Calculated properties

Formula, Symmetry, Functional, Rigidity modulus [GPa], Young's modulus E [GPa]
SrCu2O3, "I4_1/amd, No. 141", r2SCAN+U, 27, 74
Cu2NiHfO6, "R3, No. 146", r2SCAN+U, 82, 216
Nb3CrFe2C, "Fd-3m, No. 227", r²SCAN, 119, 296
V2Mn3Ga, "P-3m1, No. 164", r²SCAN, 76, 177
VRuAs, "Pnma, No. 62", GGA-PBEsol, 84, 221
IrOs2O6, "P4_2/mnm, No. 136", r²SCAN, 104, 280
ZnV7O12, "P1, No. 1", r2SCAN+U, 87, 230
TaAu2, "I4/mmm, No. 139", r²SCAN, 37, 104
CoGeS3, I41/amd, r²SCAN, 10, 26
Ag3Fe3Al2O3F12, "R32, No. 155", r²SCAN, 19, 52
ErMnRu2B4, "P-6m2, No. 187", r²SCAN, 86, 220
MnNiSi, Pnma, r²SCAN, 89, 224